Calculated properties

| Compound | Case | Theory | Remark | Result |
|---|---|---|---|---|
| clean amorphous InGaZnO4 surface | F atom (bonded to Mo, and to Ga of the surface) of intact adsorbed MoF6, adsorbed at an areal density of 0.86/nm² | r2SCAN+rVV10 | one small patch, and a learned potential made the glass; partly dissociated, with a bond stretched by over 18%; a bond of the surface opens | bond length F-Mo 2.29 Å; bond length F-Ga (to the surface) 1.83 Å; height above the adsorbate-free surface's top heavy atom 0.5 Å |
| adsorbate-free Ru(0001) | F atom (bonded to Mo) of intact adsorbed MoF6, adsorbed at an areal density of 0.99/nm² | r2SCAN+rVV10 | at best metastable, as a reacted form is lower | bond length F-Mo 1.88 Å; height above the adsorbate-free surface's top heavy atom 3.9 Å |
| β-Si3N4(0001) surface with 6.0 NH2 and 6.0 NH groups per nm² | F atom (in F4H3MoN2; bonded to Mo; accepting 2 H bonds from N; one of 3 alike) of the adsorbed product of the step N-MoF5* + N2H4 → N-MoF4(NHNH2)* + HF (earlier: MoF6 binds at N-H and loses F as HF), adsorbed at an areal density of 0.67/nm² | r2SCAN+rVV10 | the product may have lower forms | bond length F-Mo 1.97 Å; shortest hydrogen-bond length from H to its acceptor (accepted from N) 2.09 Å; height above the adsorbate-free surface's top heavy atom 0.6 Å |
| bare W(110) | F atom (in F5Mo; bonded to Mo) of the adsorbed product of the step MoF6 → MoF5* + F*, coverage 0.88 per nm² | r2SCAN+rVV10 | the product may have lower forms | bond length F-Mo 1.89 Å; height above the adsorbate-free surface's top heavy atom 4.0 Å |
| Mo(110) surface with a 1/2 ML (2×1) oxygen overlayer in threefold sites | F atom (in F4Mo; bonded to Mo; one of 3 alike) of reacted MoF6 (split into F4Mo (on Mo and O) and 2 × F (on Mo)), adsorbed at an areal density of 0.89/nm² | r2SCAN+rVV10 | other products may be lower | bond length F-Mo 1.85 Å; height above the adsorbate-free surface's top heavy atom 2.4 Å |
| distorted cubic TaN(100) without adsorbates | F atom (in F6Mo; bonded to Mo, and to Ta of the surface; one of 4 alike) of reacted MoF6 (split into F5Mo (on N and Ta) and F (on Ta)), adsorbed at an areal density of 0.65/nm² | r2SCAN+rVV10 | the thin slab distorts; the surface is metastable, as it has a lower form; other products may be lower | bond length F-Mo 2.24 Å; bond length F-Ta (to the surface) 1.97 Å; height above the adsorbate-free surface's top heavy atom 1.3 Å |
| Ir(111) surface with a 1/4 ML (2×2) oxygen overlayer in fcc hollow sites | F atom (bonded to Mo; one of 4 alike) of intact adsorbed MoF6, adsorbed at an areal density of 0.98/nm² | r2SCAN+rVV10 | partly dissociated, with a bond stretched by over 18%; a bond of the surface opens | bond length F-Mo 1.85 Å; height above the adsorbate-free surface's top heavy atom 2.6 Å |